hydroxylated (1̄11) surface of monoclinic HfO₂ with 2.3 terminal and 2.3 bridging OH groups per nm², C atom (bonded to 2 H, N and C) of intact adsorbed HNEtMe, adsorbed at a surface density of 0.76 × 10¹⁴ per cm²
functional: r²SCAN ΔSCF on r²SCAN+rVV10 geometries
remark: not checked against measurements
core-level C 1s binding-energy shift (relative to C bonded to 2 H, N and C in gaseous HNEtMe): -0.45 eV
initial-state part of the C 1s shift (relative to C bonded to 2 H, N and C in gaseous HNEtMe): 0.84 eV
final-state (screening) part of the C 1s shift (relative to C bonded to 2 H, N and C in gaseous HNEtMe): -1.29 eV

bare, unpassivated (001) surface of the monoclinic polymorph of ZrO₂, C atom (in C2H5S; bonded to 3 H and C) of reacted EtSH (split into C2H5S (on Zr) and H (on O)), adsorbed at a surface density of 0.93 × 10¹⁴ per cm²
functional: HSE06 ΔSCF on r²SCAN+rVV10 geometries
remark: not checked against measurements; the surface is metastable, as it has a lower form; other products may be lower
C 1s core-level shift (CLS) with respect to carbon bonded to 3 H and one C in the free ethanethiol molecule: -0.95 eV

clean α-Al₂O₃(11̄02) slab, C atom (bonded to H and 2 C; one of 5 alike) of intact adsorbed aniline, adsorbed at a surface density of 0.82 × 10¹⁴ per cm²
functional: PBEsol ΔSCF on r²SCAN+rVV10 geometries
remark: not checked against measurements
core-electron binding-energy shift of C 1s relative to C bonded to H and 2 C in aniline vapour, averaged over 5 such atoms: 0.29 eV

β-Si₃N₄(0001) slab terminated by 6.0 OH and 6.0 NH per square nanometer of surface, C atom (in C11H24N3Zr; bonded to H, 2 C and Zr; one of 5 alike) of reacted ZrCp(NMe2)3 (turned into C11H24N3Zr (with H from the slab, on O)), adsorbed at a surface density of 0.67 × 10¹⁴ per cm²
functional: r²SCAN ΔSCF on r²SCAN+rVV10 geometries
remark: not checked against measurements; the surface is metastable, as it has a lower form; other products may be lower
C 1s XPS binding-energy shift vs. the C with H, 2 C and Zr neighbors in gas-phase CpZr(NMe2)3: -0.03 eV
initial-state part of the C 1s shift (relative to C bonded to H, 2 C and Zr in gaseous ZrCp(NMe2)3): 0.72 eV
final-state (screening) part of the C 1s shift (relative to C bonded to H, 2 C and Zr in gaseous ZrCp(NMe2)3): -0.75 eV